Computed values

Q: What does r²SCAN give for La3Ag3Au (Imm2)?
A: The plasma energy is 2.96 eV, the vF,rms is 3.30 ×10⁵ m/s, the interconnect figure of merit ρλ is 20.5 ×10⁻¹⁶ Ω m², the lowest free-carrier plasma energy is 2.73 eV, the maximum plasma frequency is 3.36 eV and the resistivity × MFP along the best axis is 16.6 ×10⁻¹⁶ Ω m².

Q: What does r²SCAN+rVV10 give for Sr3GeBr2 (Immm)?
A: The conduction-band effective mass is 0.36 m0.

Q: What does r²SCAN give for ScMn2B4 (Immm)?
A: The unscreened free-carrier plasma energy ħω_p is 3.04 eV, the minimum unscreened ħω_p over polarizations is 1.72 eV, the lowest plasmon energy ħω_pl is 22.07 eV, the solar-weighted absorptance of an optically thick sample is 46 %, the VLT (10 nm film) is 24 % and the spectral width of the hyperbolic regime is 0.00 eV.

Q: What does r²SCAN+rVV10 shifted to the HSE06 gap give for NaBaSeF (#129)?
A: The photon energy hν at the 1 per micron onset of direct absorption is 3.88 eV, the theoretical blueshift of the absorption onset from the bandgap is 0.02 eV, the photon energy hν at the 10 per micron onset of direct absorption is 4.42 eV, the direct optical absorption coefficient α at λ = 589 nm is 0.00 per μm and the ideal solar cell efficiency η (thickness L = 0.5 μm, direct absorption) is 0.1 %.